Calculated properties

[DFT-PBE] CdO7Si2Sn [C2], +0.75% biaxial strain in the (001) plane: largest Sn–ligand distance in the first coordination shell = 2.111 angstrom, out-of-plane strain normal to (001) = -0.784 %
[r²SCAN+D3(BJ)] PtS6Se2Sn3 [Cm], at 3 GPa: largest Sn–ligand distance in the first coordination shell = 2.669 angstrom, volumetric strain = -7.389 %
[DFT-PBEsol] SSe2Sn4Te [Pmm2], +1% biaxial strain in the (001) plane: largest Sn–ligand distance in the first coordination shell = 3.200 angstrom, out-of-plane strain normal to (001) = -0.744 %
[DFT-PBE] Ag11CuSn4 [Pmm2], +2.4% biaxial strain in the (001) plane: largest Sn–ligand distance in the first coordination shell = 3.104 angstrom, out-of-plane strain normal to (001) = -2.677 %
[DFT-r2SCAN] SnGe5N8 [Pm], -1.2% biaxial strain in the (001) plane: largest Sn–ligand distance in the first coordination shell = 2.024 angstrom, out-of-plane strain normal to (001) = 0.902 %
[DFT-PBE] Hf3O8Sn [Amm2]: largest Sn–ligand distance in the first coordination shell = 2.082 angstrom
[DFT-PBEsol] ordered Sn0.25Si0.75 [Fmm2], +1.5% biaxial strain in the (010) plane: largest Sn–ligand distance in the first coordination shell = 2.630 angstrom, out-of-plane strain normal to (010) = -1.416 %
[DFT-PBEsol] ordered Ge0.5Sn0.5O2 [Cmmm], -3% uniaxial strain along [010]: largest Sn–ligand distance in the first coordination shell = 2.047 angstrom, average transverse strain = 0.322 %